With HSE06-D3(BJ)//r2SCAN+rVV10 with a CCSD(T) cluster correction, we obtain for the etch step (*O)2Si(OH)2 + H2O(g) + H2O(g) → (*O)Si(OH)3 + *OH + H2O(g) (H2O breaking the Si-O back bond, with a second H2O as the proton's relay; once the site has reacted with 1 H2O) on (10-10) face of α-quartz SiO2 carrying 7.6 vicinal silanol groups per nm² (supercell cross-section 1.31 nm²) (remark: r2SCAN+rVV10 missed its lab check on barriers; a higher saddle may lie on the way) a reaction barrier measured from the adsorbed initial state of 1.94 eV, a saddle-point energy relative to the separated-reactant asymptote of 0.65 eV and a reverse activation energy relative to the adsorbed products of 0.76 eV.